{"compound": "MgScCu4", "space_group": "F-43m, #216", "system": "[111] axis strained uniaxially by +2%", "method": "HSE", "remark": "without LO-TO splitting", "ω_max(Γ) [cm^-1]": 277}
{"compound": "In4N2PSb", "space_group": "P3m1, #156", "system": "(0001) plane strained biaxially by -2%", "method": "r²SCAN", "remark": "without LO-TO splitting", "ω_max(Γ) [cm^-1]": 509}